Computed values

Within r²SCAN, AlGaO3 (R32, rhombohedral) is found to have a r2SCAN-BTE κ_l ∥ a at 600 K of 6.56 W/m-K, a κ_ph(600 K) parallel to b from the Peierls–Boltzmann equation at the r²SCAN level of 6.56 W/m-K, a phonon thermal conductivity along the c axis at 600 K from r2SCAN Boltzmann transport calculations of 7.37 W/m-K, a phonon MFP at 50% of cumulative κ_L at 600 K from the Boltzmann transport equation with r2SCAN of 23.2 nm, a directionally averaged lattice thermal conductivity κ_l at 600 K for a monoisotopic composition (Peierls–Boltzmann equation, r2SCAN) of 6.85 W/m-K and a r2SCAN BTE 4ph share of heat-carrying phonon scattering at T = 600 K of 7.0 %.